DFT (r2SCAN) gives Th2Pd2In in P4/mbm a F_vib(50 K) of 16 meV per atom, a F_vib(100 K) of 8 meV per atom, a F_vib(200 K) of -24 meV per atom, a F_vib(298 K) of -67 meV per atom, a F_vib(600 K) of -244 meV per atom and a F_vib(1000 K) of -539 meV per atom.
r²SCAN+rVV10 predicts that C8H6O2N2S4 in P-1 has a F_vib(50 K) of 172 meV per atom, a F_vib(100 K) of 170 meV per atom, a F_vib(200 K) of 163 meV per atom, a F_vib(298 K) of 151 meV per atom, a F_vib(600 K) of 93 meV per atom and a F_vib(1000 K) of -26 meV per atom.
DFT (r2SCAN) gives La2CuTiS5 in Cmc21 a F_vib(50 K) of 36 meV per atom, a F_vib(100 K) of 33 meV per atom, a F_vib(200 K) of 16 meV per atom, a F_vib(298 K) of -11 meV per atom, a F_vib(600 K) of -135 meV per atom and a F_vib(1000 K) of -359 meV per atom.
r²SCAN+rVV10 gives Ba2ZnSbP in P21/m a F_vib(50 K) of 22 meV per atom, a F_vib(100 K) of 15 meV per atom, a F_vib(200 K) of -13 meV per atom, a F_vib(298 K) of -52 meV per atom, a F_vib(600 K) of -216 meV per atom and a F_vib(1000 K) of -493 meV per atom.
DFT (r2SCAN) gives Sc4Rh7Ge6 in Im-3m a F_vib(50 K) of 33 meV per atom, a F_vib(100 K) of 30 meV per atom, a F_vib(200 K) of 13 meV per atom, a F_vib(298 K) of -14 meV per atom, a F_vib(600 K) of -140 meV per atom and a F_vib(1000 K) of -367 meV per atom.
DFT (r2SCAN) predicts that V9S8 in P1 has a F_vib(50 K) of 46 meV per atom, a F_vib(100 K) of 45 meV per atom, a F_vib(200 K) of 34 meV per atom, a F_vib(298 K) of 14 meV per atom, a F_vib(600 K) of -88 meV per atom and a F_vib(1000 K) of -282 meV per atom.
r²SCAN+rVV10 gives BaCuInSe3 in Cmcm a F_vib(50 K) of 20 meV per atom, a F_vib(100 K) of 13 meV per atom, a F_vib(200 K) of -14 meV per atom, a F_vib(298 K) of -54 meV per atom, a F_vib(600 K) of -218 meV per atom and a F_vib(1000 K) of -496 meV per atom.
DFT (r2SCAN) gives Ba2HfO2S2 in I4/mmm a F_vib(50 K) of 39 meV per atom, a F_vib(100 K) of 35 meV per atom, a F_vib(200 K) of 18 meV per atom, a F_vib(298 K) of -8 meV per atom, a F_vib(600 K) of -132 meV per atom and a F_vib(1000 K) of -354 meV per atom.
DFT (r2SCAN) predicts that HfPN3 in C2/c has a F_vib(50 K) of 95 meV per atom, a F_vib(100 K) of 94 meV per atom, a F_vib(200 K) of 87 meV per atom, a F_vib(298 K) of 75 meV per atom, a F_vib(600 K) of 8 meV per atom and a F_vib(1000 K) of -133 meV per atom.
r²SCAN+rVV10 predicts that Ag2CdSnSeS3 in Cm has a F_vib(50 K) of 27 meV per atom, a F_vib(100 K) of 20 meV per atom, a F_vib(200 K) of -6 meV per atom, a F_vib(298 K) of -43 meV per atom, a F_vib(600 K) of -199 meV per atom and a F_vib(1000 K) of -465 meV per atom.
r²SCAN+U predicts that Cu2AlCrO4 in P-3m1 has a F_vib(50 K) of 74 meV per atom, a F_vib(100 K) of 72 meV per atom, a F_vib(200 K) of 64 meV per atom, a F_vib(298 K) of 49 meV per atom, a F_vib(600 K) of -30 meV per atom and a F_vib(1000 K) of -189 meV per atom.
DFT (r2SCAN) gives Ba3Lu4O9 in R3 a F_vib(50 K) of 47 meV per atom, a F_vib(100 K) of 44 meV per atom, a F_vib(200 K) of 28 meV per atom, a F_vib(298 K) of 4 meV per atom, a F_vib(600 K) of -111 meV per atom and a F_vib(1000 K) of -321 meV per atom.
DFT (r2SCAN) gives Ca2YW2O8(AsO4) in I41/a a F_vib(50 K) of 72 meV per atom, a F_vib(100 K) of 70 meV per atom, a F_vib(200 K) of 61 meV per atom, a F_vib(298 K) of 45 meV per atom, a F_vib(600 K) of -41 meV per atom and a F_vib(1000 K) of -209 meV per atom.
DFT (r2SCAN) predicts that ScAs3O9 in Cc has a F_vib(50 K) of 77 meV per atom, a F_vib(100 K) of 75 meV per atom, a F_vib(200 K) of 66 meV per atom, a F_vib(298 K) of 49 meV per atom, a F_vib(600 K) of -36 meV per atom and a F_vib(1000 K) of -202 meV per atom.
r²SCAN+rVV10 predicts that SrS3 (strontium trisulfide) in Aea2 has a F_vib(50 K) of 35 meV per atom, a F_vib(100 K) of 30 meV per atom, a F_vib(200 K) of 10 meV per atom, a F_vib(298 K) of -21 meV per atom, a F_vib(600 K) of -157 meV per atom and a F_vib(1000 K) of -396 meV per atom.
r²SCAN+rVV10 predicts that Ca2ZnSb2 in Ibam has a F_vib(50 K) of 23 meV per atom, a F_vib(100 K) of 18 meV per atom, a F_vib(200 K) of -7 meV per atom, a F_vib(298 K) of -42 meV per atom, a F_vib(600 K) of -196 meV per atom and a F_vib(1000 K) of -459 meV per atom.